PBEsol on HSE06 geometries gives interstitial W in 4H-SiC (space group P63mc) (4H polytype, charge +3, spin 1/2, about Cs symmetry, nucleus: Si with 4 C at 1.77 to 2.04 Å and 1 W at 2.33 Å, 2.33 Å from the atom with the most spin, mean of 2 alike) a Voronoi spin population of the atom of 0.033 electrons.
r2SCAN on HSE06 geometries predicts that nitrogen at an interstitial site (N_i) in α-quartz SiO2 (space group P3_221) (charge -2, spin 1/2, about C1 symmetry, nucleus: Si with 4 O at 1.58 to 1.63 Å, 4.13 Å from the atom with the most spin) (remark: this charge is never the stable one) has a Voronoi spin population of the atom of 0.000 electrons.
DD-PBE0 on HSE06 geometries gives a phosphorus–vacancy defect pair (P_Si–V_Si) in zincblende Si0.5Ge0.5 (an ordered alloy, charge 0, spin 1/2, about C1 symmetry, nucleus: Ge with 3 Si at 2.42 to 2.50 Å, 3.64 Å from the atom with the most spin) (remark: the ground state is unsure) a Voronoi spin population of the atom of 0.049 electrons.
PBEsol on HSE06 geometries predicts that Si on Hf's site next to a vacancy of O in monoclinic HfO2 (space group P21/c) (charge -1, spin 1/2, on the O site with 3 Hf at a mean 2.08 Å, about C1 symmetry, nucleus: Hf with 6 O at 2.02 to 2.20 Å, 3.42 Å from the atom with the most spin) has a Voronoi spin population of the atom of 0.043 electrons.
PBEsol on HSE06 geometries gives interstitial Si in diamond cubic Si (space group Fd-3m) (charge +1, spin 1/2, about C3v symmetry, nucleus: Si with 5 Si at 2.35 to 2.52 Å, 2.52 Å from the atom with the most spin, mean of 3 alike) (remark: this charge is never the stable one) a Voronoi spin population of the atom of 0.030 electrons.
hybrid DFT (HSE06) gives an oxygen-on-nitrogen substitution (O_N) in β-Si3N4 (charge -2, spin 1/2, on the N site with 3 Si at a mean 1.74 Å, about C1 symmetry, nucleus: Si with 1 O at 1.65 Å and 3 N at 1.75 to 1.82 Å, with the most spin) (remark: this charge is never the stable one) a Voronoi spin population of the atom of 0.263 electrons, an atomic s spin population ρs (PAW sphere) of 0.030 electrons, an integrated p spin density inside the atomic PAW sphere of 0.068 electrons and an integrated d spin density inside the atomic PAW sphere of 0.029 electrons.
PBEsol on HSE06 geometries gives Al on Si's site in HfSiO4 (space group I41/amd) (charge 0, spin 1/2, about Cs symmetry, nucleus: Hf with 8 O at 2.09 to 2.35 Å, 2.35 Å from the atom with the most spin) (remark: a lower, rearranged state exists) a Voronoi spin population of the atom of -0.007 electrons.
PBEsol on HSE06 geometries gives a phosphorus interstitial (P_i) in zincblende GaP (space group F-43m) (charge 0, spin 1/2, about Cs symmetry, nucleus: P with 4 Ga at 2.36 to 2.39 Å, 3.12 Å from the atom with the most spin, mean of 2 alike) a Voronoi spin population of the atom of 0.025 electrons.